Calculated properties

Lu2Co17 in R-3m by DFT (r2SCAN) => maximum magnetic moment on an individual atom 1.96 μB, μ_0M_s 1.43 T, modulus of the electron spin polarization P(E_F) 63 %, energy of the lowest non-ferromagnetic order relative to the ferromagnetic state 101 meV per magnetic atom; vs measured: Lu2Co17 (P63/mmc): saturation magnetisation = 1.27 T (298 K)
BaAg2GeS4 in I-42m by DFT (r2SCAN) => ρ 4.85 g/cc, energy above the convex hull of competing phases -33 meV per atom, energy of cohesion 3.87 eV/atom; vs measured: density = 4.898 g/cm³ (tetragonal, calculated from X-ray cell)
Na2Be2AsP in P4mm by DFT (r2SCAN) => magnetic moment 0.00 μB/atom
TaTeCl in P31m by r2SCAN+rVV10 => magnetic moment 0.00 μB/atom